Computed values

bcc Mo Σ3 (111)[11̄0] symmetric tilt GB with P at the boundary, interstitial, 1.45 solute atoms/nm² by LAK + Landauer transport (remark: the same calculation in r2SCAN missed its lab check on pure metals' clean boundaries; may not be converged) → change in specific resistance relative to the clean grain boundary 0.057 fΩ m², area-normalized resistance 0.864 fΩ m², mean electron reflectivity 50.1 %, Landauer conductance per unit area 0.5794 ×10¹⁵ S/m²
C atom in an interstitial site of the asymmetric 64° (8 9̄ 1 12)/(3 2 5̄ 1̄8) GB in hcp Ru, site 101 of 106, sorted from most to least stable with an ML potential, 0.8 solute atoms nm⁻² by r2SCAN + Landauer transport (remark: this method missed its lab check on pure metals' clean boundaries) → change in specific resistance relative to the clean grain boundary 0.061 fΩ m², area-normalized resistance 0.753 fΩ m², mean probability of electron backscattering into the (8 9̄ 1 12) grain for incidence from that grain 55.6 %, mean probability of electron backscattering into the (3 2 5̄ 1̄8) grain for incidence from that grain 57.4 %, Landauer conductance per unit area 0.7508 ×10¹⁵ S/m²
fcc Cu Σ9 (221)[11̄0] symmetrical tilt grain boundary containing Ru, substitutional solute on the Cu site, 5.21 atoms nm⁻² by r2SCAN + Landauer transport (remark: this method missed its lab check on pure metals' clean boundaries; the solute hardly binds there; the solute's site lies off the boundary plane; may not be converged) → change in specific resistance relative to the clean grain boundary 0.365 fΩ m², area-normalized resistance 0.615 fΩ m², mean electron reflectivity 41.3 %, Landauer conductance per unit area 0.6707 ×10¹⁵ S/m²
Zn_Al at the Σ5(310)[001] STGB in NiAl (CsCl structure), 1.29 solutes per nm² of boundary by r2SCAN + Landauer transport (remark: this method missed its lab check on pure metals' clean boundaries; may not be converged) → change in specific resistance relative to the clean grain boundary -0.022 fΩ m², area-normalized resistance 0.553 fΩ m², mean electron reflectivity 35.6 %, Landauer conductance per unit area 0.6445 ×10¹⁵ S/m²
interstitial F at the Σ5 (310)[001] symmetric tilt grain boundary in L12 Al3Sc, 1.89 solute atoms per nm² by PBEsol + Landauer transport (remark: the same calculation in r2SCAN missed its lab check on pure metals' clean boundaries; may not be converged) → change in specific resistance relative to the clean grain boundary 0.11 fΩ m², area-normalized resistance 1.87 fΩ m², mean electron reflectivity 52.1 %, Landauer conductance per unit area 0.2783 ×10¹⁵ S/m²
ruthenium replacing aluminum at a Σ9 (221)/[11̄0] symmetrical tilt grain boundary in RuAl with the CsCl structure, 3.75 solutes per nm² of boundary by r2SCAN + Landauer transport (remark: this method missed its lab check on pure metals' clean boundaries; may not be converged) → change in specific resistance relative to the clean grain boundary 0.619 fΩ m², area-normalized resistance 1.47 fΩ m², mean electron reflectivity 66.9 %, Landauer conductance per unit area 0.4557 ×10¹⁵ S/m²